Simulation summary

compound; space group; case; method; remark; result
gaseous TaCl4(OiPr)⁻; -; doublet, anion of: tetrachloro(isopropoxo)tantalum; ωB97X-D3(BJ); -; zero-point energy 2.808 eV
HfO₂/SiO₂ on a (001)-oriented silicon substrate; -; mean line of the regular Si atoms inside the amorphous SiO2 on the channel's lower face in a stack; r2SCAN ΔSCF on HSE06 geometries; "one small model of the interface; includes this model's interface dipole"; Si 2p BE (vs. Si VBM, calibrated to one measured line) 103.29 eV
β-Si₃N₄(0001) (6.0 NH₂/nm², 6.0 NH/nm²); -; "F atom (in F5Mo; bonded to Mo; F-Mo 1.91 Å) of the adsorbed product of the step N-H* + MoF6 → N-MoF5* + HF, adsorption density 0.67 nm⁻²"; r2SCAN ΔSCF on r2SCAN+rVV10 geometries; "its lab check passed, but had no case like this; the product may have lower forms; less sure, as electrons probably drifted into a level that the hole pulls down"; F 1s XPS peak position on a binding-energy scale zeroed at the adsorbate-free surface's vacuum level and calibrated with one measured line 686.77 eV
gas-phase dissociation GaH2(OSiMe3) → GaH2 + OSiMe3; -; -; B2GP-PLYP-D3(BJ)//ωB97X-D3(BJ); not checked against measurements; dissociation energy at 0 K 4.90 eV
Ge(110) surface with its remaining dangling bonds terminated by H; -; reaction GeH3C4H9(g) → GeH2C4H9* + H* (dissociative adsorption) at two bonded surface atoms (bare Ge and bare Ge), in-plane supercell area 1.36 nm²; r2SCAN+rVV10; -; "product-state bond length of the newly formed Ge–Ge bond 2.45 Å; H-Ge bond length of the newly formed bond in the product 1.54 Å"
ordered Hf₀.₅Zr₀.₅O₂; No. 7; aluminum-fluorine pair (Al_Hf–F_O), polar orthorhombic phase, Hf and Zr in alternate (001) planes, charge 0, on the O site with 2 Hf at 2.04 to 2.13 Å and 1 Zr at 2.17 Å, atom: Al with 5 O at 1.89 to 1.98 Å and 1 F at 1.99 Å, part of the defect; PBEsol ΔSCF on r2SCAN geometries; such values missed their lab check, which had only other elements; Al 2p binding energy minus that of aluminum substituting for hafnium in charge state -1 0.30 eV
the reaction CHCHCHC* → CHCHC* + CH* on Pt(111); -; -; rev-vdW-DF2; -; "breaking C–C bond length in the transition state 2.03 Å; ν_imag of the transition state (magnitude, slab frozen) 424 cm⁻¹; net QTAIM charge on the adsorbate in the transition state -0.34 e; ΔE_ZPE‡ for the forward reaction -0.09 eV"
dissociative electron capture by gaseous MoI₅ to give MoI₄ + I⁻; -; -; ωB97M-V//ωB97X-D3(BJ); not checked against measurements; thermodynamic threshold energy at 0 K -2.56 eV
wurtzite BeO; -; phosphorus substituting for oxygen (P_O), defects of charge -1 at 1×10²⁰ cm⁻³, no scattering by free electrons or holes, mean over crystal directions; HSE06 (partly with r2SCAN force constants) + T-matrix and Boltzmann transport; "the same calculation in r2SCAN missed its lab check on dopants that give free carriers; the defect's scattering is probably a little low; the change in the bonds probably reaches beyond the atoms calculated"; "relative lowering of the 300 K lattice thermal conductivity 52 %; increase in thermal resistivity at 300 K 2.8 m K/kW"
bare, unpassivated (110) RuAl; -; "surface Ru atom (bonded to 6 Al and 4 Ru, and to Cl of the adsorbate; 0.1 Å above the adsorbate-free surface's top heavy atom) beside intact adsorbed SiH3Cl, adsorption density 1.00 nm⁻²"; RPBE ΔSCF on r2SCAN+rVV10 geometries; "its lab check passed, but had no case like this; its calibration, in a metal, may not carry over; at best metastable, as a reacted form is lower"; E_B(Ru 3d5/2) (E_F = 0, calibrated to one experimental line) 278.75 eV
scandium- and chlorine-doped TiO₂ anatase (1 Sc in place of titanium and 1 Cl in place of oxygen in 8 formula units); -; lowest-energy config. found, stress σ = 0, s.g. P1, ideal anatase axes a ≤ b; r2SCAN+rVV10; "not checked against measurements; functionals give different space groups; includes local shifts around the defects"; "average polar displacement of Ti along a 0.071 Å; average polar shift of Ti in the b direction 0.012 Å; average c-axis polar displacement of titanium atoms 0.022 Å"
interstitial O at the metastable form of the coincidence interface of NiAl(110) with N-terminated wurtzite AlN(000-1); -; one impurity atom per 0.93 nm², near-coincidence match of 8:11 surface cells, in-plane rotation 12.4°, misfit accommodated by straining AlN 3.7% and -2.7%; RPBE; "not checked against measurements; an idealized interface, with no sites tried inside the AlN; the clean interface may be only metastable"; minimum segregation energy over all sites, referenced to an interstitial site in bulk NiAl (negative = attractive) -2.44 eV
amorphous In-Ga-O with In:Ga = 3:1; -; "O atom (neighbours Ga at 1.84 Å (which has 4 O), In at 2.11 Å (5 O), In at 2.21 Å (6 O); 2.57 Å from the defect) at an O vacancy (charge 0; the missing O was bonded to 2 In and 2 Ga; nearest metals Ga at 1.8 Å, In at 1.9 Å, Ga at 2.2 Å, In at 2.7 Å and Ga at 3.3 Å)"; r2SCAN with half a core hole; "such values missed their lab check; a learned potential made the glass; it may ionize in a larger cell"; "change in oxygen K-edge X-ray absorption onset energy from that of the same atom without the defect -0.08 eV; shift in the center of gravity of the O K-edge absorption relative to the same atom without the defect -0.04 eV"
Sc(acac)3 adsorbed on Al/Sc-terminated Al3Sc(111); -; acac: acetylacetonate; detailed balance with unit sticking on optB88-vdW//rev-vdW-DF2; the same calculation in rev-vdW-DF2 missed its lab check on binding energies; "lg(k_des/s⁻¹) at T = 200 °C -11.2; lg(k_des/s⁻¹) at T = 300 °C -5.3; lg(k_des/s⁻¹) at T = 400 °C -1.2"
PbSe; No. 225; anion-plane coherent twin interface on (111); HSE06 on r2SCAN geometries; not checked against measurements; fault energy per unit area 113 mJ/m²
o-HfO₂; No. 29; nitrogen-hydrogen pair (N_O–Hᵢ), charge 0, at a 3-fold site of O, C1 symmetry, local vibrational mode: the 2nd highest of 3, a bend or wag of H across its bond to N; r2SCAN meta-GGA; -; "vibrational frequency in the harmonic approximation 945 cm⁻¹; harmonic vibrational frequency with the defect's ¹⁴N replaced by ¹⁵N 942 cm⁻¹"
dissociation of adsorbed SiI₂ into adsorbed SiI and I on the Si-terminated (111) surface of C54-phase TiSi₂ with 17.6 preadsorbed Si atoms per nm²; -; slab cell with a surface area of 1.36 nm²; harmonic transition-state theory on RPBE//rev-vdW-DF2; "the surface itself rearranges; the layer rearranges into a lower form than its reference; the layer has a lower arrangement that the search missed; the search may have missed a lower arrangement of the layer"; "log10 of the forward rate constant in s⁻¹ at 200 °C 5.5; log10 of the forward rate constant in s⁻¹ at 300 °C 6.8; log10 of the forward rate constant in s⁻¹ at 400 °C 7.7; log₁₀(k_−1/s⁻¹), reverse step, per site with θ = 1 for each reacting adsorbate, T = 300 °C 4.7"
Cl-covered Si(100)-p(2×1) with all dimers doubly occupied (one Cl per dimer Si); -; "F atom (bonded to Si of the surface; F-surface Si 1.58 Å; one of 2 alike) of reacted NF3 (split into N (on Si) and 3 × F (on Si)), adsorption density 0.85 nm⁻²"; PBEsol ΔSCF on r2SCAN+rVV10 geometries; "not checked against measurements; other products may be lower"; F 1s core-level shift (CLS) from the line of F bound to N in gas-phase NF₃ -3.08 eV
the reaction cyclo[CH(SiI)CHCHCHCH]* → (Cp)* + SiI* on Si-terminated Mo3Si(110); -; -; r2SCAN+rVV10//rev-vdW-DF2; not checked against measurements; reaction energy with each species adsorbed separately 0.07 eV
gaseous 1,1-dimethylhydrazine (Me2NNH2); -; N atom (bonded to N and 2 C), isolated molecule; PBEsol ΔSCF on r2SCAN+rVV10 geometries; -; "N 1s BE (vs. E_vac, one-point calibration to experiment) 405.72 eV; N 1s binding energy shift relative to N bonded to 3 H in gas-phase NH₃ 0.20 eV"
amorphous In-Ga-Zn-O (In:Ga:Zn = 2:2:1); -; "O atom (bonded to 1 In, 2 Ga and 1 Zn; to 1 In and 2 Zn without the defect; 2.57 Å from the defect) at interstitial H (charge -1; as H on metal; nearest metals Zn at 1.6 Å, In at 2.0 Å, In at 3.3 Å, Ga at 3.4 Å and In at 3.6 Å)"; HSE06 on r2SCAN geometries; "such values missed their lab check; a learned potential made the glass; usually not the lowest form at this charge; includes a lasting rearrangement of the glass"; ¹⁷O quadrupolar coupling constant C_Q -3.18 MHz
second intermediate in the aqueous oxidation of the Si-Si bond of Si(SiH3)2F-SiH3 (a cluster model of silicon) by HO2⁻; -; "3 further explicit waters, etchant at 1 mol/L, multistep oxidation; at this point: with the bond whole"; ωB97M-V/SMD//B3LYP-D4; -; "Wiberg bond index (WBI) for the Si-Si bond to the departing group 0.89; IAO charge on the central Si atom 0.50 e; net atomic charge of the leaving Si from IAO population analysis 0.53 e"
gas-phase dissociation HfCl3(OtBu)⁺ → HfCl2(OtBu)⁺ + Cl; -; -; ωB97M-V//ωB97X-D3(BJ); not checked against measurements; dissociation energy at 0 K 2.31 eV
SiH₃F on Ni/Si-terminated NiSi(111); -; -; optB88-vdW//rev-vdW-DF2; the same calculation in rev-vdW-DF2 missed its lab check; "adsorption energy ΔE_ads (exothermic negative) -0.34 eV; formation energy w.r.t. HF(g) + SiH₄(g) + H₂(g) -1.51 eV"
amorphous In-Zn oxide (In:Zn = 1:2); -; O atom (bonded to 2 In and 2 Zn at 2.04 to 2.13 Å) (the lower in coupling of 2 such), defect-free, quenched sample 2; r2SCAN with semicore states; "such values missed their lab check; a learned potential made the glass"; ¹⁷O quadrupolar coupling constant C_Q 0.80 MHz
gas-phase reaction BMe2(iBu) → BHMe2 + Me2C=CH2; -; -; transition-state theory on ωB97M-V; not checked against measurements; "log10 k∞ (s⁻¹) at 200 °C -1.4; log10 k∞ (s⁻¹) at 300 °C 1.0; log10 k∞ (s⁻¹) at 400 °C 2.7"
gas-phase electron-impact dissociative ionization e + GaOF → GaO⁺ + F + 2e; -; -; CCSD(T)//ωB97X-D3(BJ); not checked against measurements; thermodynamic threshold energy at 0 K 14.79 eV
anatase TiO2 with 2 Sc for Ti and 1 Mo for Ti in 8 formula units; -; lowest arrangement found, stress-free, space group Cm, the ideal anatase cell's axes a ≤ b, single domain at 0 K and fixed strain; DFT-LDA; "the same calculation in r2SCAN+rVV10 missed its lab check; functionals disagree over twofold along one direction"; "average total (electronic + ionic) dielectric constant 46.9; total (electronic + ionic) dielectric constant along a 68.2; static dielectric constant along b 50.5; c-axis static dielectric constant 22.0"
CH₃C(O)OOH + Si(OH)(SiH₃)₃ → CH₃COOH + Si(OH)(SiH₃)₂(OSiH₃) (in water); -; 1 M undissociated species in pure water, implicit solvent only; r2SCAN-D4/SMD//B3LYP-D4; checked against only a few measurements; ΔG_rxn at 25 °C -497.4 kJ/mol
amorphous InGaZnO4 (cooled at 270 K/ps); -; "H atom (neighbours Ga at 1.51 Å (which has 3 O); nearest O at 2.24 and 2.64 Å) at an O vacancy holding one H (charge -1; as H on metal; the missing O was bonded to 2 In and 1 Ga; nearest metals Zn at 1.7 Å, In at 2.0 Å, In at 2.5 Å, Zn at 3.0 Å and Ga at 3.5 Å)"; r2SCAN meta-GGA; "such values missed their lab check, which had only other elements; a learned potential made the glass; it may ionize in a larger cell; metals trap two of the electrons, and in HSE06 such forms are almost never as stable as charge +1"; "electric quadrupole coupling constant C_Q of the ²H nucleus 0.096 MHz; quadrupole asymmetry parameter η 0.05"
amorphous In-Zn-O with In:Zn = 2:1; -; O atom (bonded to 2 In and 1 Zn at 1.97 to 2.21 Å), melt-quench model no. 2, without defects; r2SCAN with semicore states; "such values missed their lab check; a learned potential made the glass"; ¹⁷O quadrupolar coupling constant C_Q 2.42 MHz
gaseous SiMe3(CH2tBu); -; name: trimethyl(neopentyl)silane; ωB97X-D3(BJ); -; "Hirshfeld atomic charge of Si 0.38 e; Hirshfeld charge q(CH3) of each methyl ligand -0.10 e; Hirshfeld charge on the neopentyl ligand -0.08 e"